DFT results

crystal, symmetry, system, theory, remark, result
cubic BaTiO3, Pm-3m, "-2.4% uniaxial strain along [110], other dimensions held", SevenNet-l3i5 (machine-learned potential), -, softest optical mode frequency at q = 0 (negative if unstable) -220.0 cm⁻¹
columbite TiO2, -, "biaxial ε∥ = -0.75%, (100) plane", PBE, -, maximum first-shell O–neighbour separation r_max 2.118 Å; out-of-plane strain normal to (100) 0.763 %
ZrTi3O8, C222, -, PBE, -, cell volume per atom 12.4 Å³ per atom
chalcopyrite CdSiAs2, -, -, optB88-vdW, -, cell volume per atom 25.1 Å³ per atom
Sr3LaTaAl3O12, Amm2, -, PBEsol, -, cell length a 3.879 Å; unit cell dimension b 10.83 Å; lattice constant c 10.87 Å; density ρ 6.224 g/cm3; average nearest-neighbor distance ⟨dNN⟩ 2.043 Å
Heusler Ni2MnSb, Fm-3m, -, r2SCAN, doubtful: it includes the strain energy of another functional's geometry, formation energy per atom -0.22 eV per atom
Ag3Au3Sb2, R3m, at 8 GPa, PBEsol, -, DOS near EF (about ±0.2 eV) 0.400 states/eV per atom
WMo2ReSe8, Pmm2, -, PBE+D3(BJ), -, cell volume per atom 19.6 Å³ per atom
MnFePtCo, Pmmm, "biaxial ε∥ = +1%, (100) plane", PBE, -, cell volume per atom 12.8 Å³ per atom
HfMoN2, Pnnm, uniaxial strain ∥ [010]: -1%, PET-OMAD-S (machine-learned potential), -, strain energy 1.805 meV/atom; uniaxial stress (tension positive) -5.325 GPa
InSc2AlN4, I-4m2, -, r2SCAN, -, cell volume per atom 11.1 Å³ per atom
AlB2As3, P-3m1, under 4.5 GPa pressure, PBE+D3(BJ), -, cell length a 3.342 Å; lattice constant c 18.65 Å; density ρ 5.031 g/cm3; average nearest-neighbor distance ⟨dNN⟩ 2.064 Å
Mn2Fe4CdSn, R-3m, -, MACE-MPA-0 (machine-learned potential), -, softest optical mode frequency at q = 0 (negative if unstable) 73.05 cm⁻¹
ordered W0.5Mo0.5Ru3, P-6m2, -, MACE-MPA-0 (machine-learned potential), -, cell volume per atom 14.5 Å³ per atom
In4AlGaSb6, P3m1, -1.6% biaxial strain in the (0001) plane, PBE, -, out-of-plane strain normal to (0001) 0.916 %
rutile HfO2, -, uniaxial strain ∥ [100]: +1.2%, PBE, -, strain energy 0.725 meV/atom; uniaxial stress (tension positive) 1.572 GPa